Calculated properties

According to transition-state theory on HSE06-D3(BJ)//r²SCAN+rVV10 with a CCSD(T) cluster correction, the etch step (*O)Si(OH)3 + H2O(g) → *OH + Si(OH)4(g) (H2O breaking the last Si-O back bond, with a neighbouring group of the surface as the proton's relay; once the site has reacted with 1 H2O) on α-quartz SiO₂(0001) surface with 9.7 geminal OH groups per nm² (1.44 nm² cell) (remark: r2SCAN+rVV10 missed its lab check on barriers; a higher saddle may lie on the way) has a log10 reaction rate (s⁻¹ per free site, from gas, 1 Torr, 25 °C) of -21.9, a log10 reaction rate (s⁻¹ per free site, from gas, 1 Torr, 250 °C) of -12.1, a log10 reaction rate (s⁻¹ per free site, from gas, 1 Torr, 600 °C) of -6.8, a common logarithm of the rate coefficient in s⁻¹ for crossing the barrier from the adsorbed state at 25 °C of -19.9, a common logarithm of the rate coefficient in s⁻¹ for crossing the barrier from the adsorbed state at 250 °C of -6.3 and a common logarithm of the rate coefficient in s⁻¹ for crossing the barrier from the adsorbed state at 600 °C of 0.9.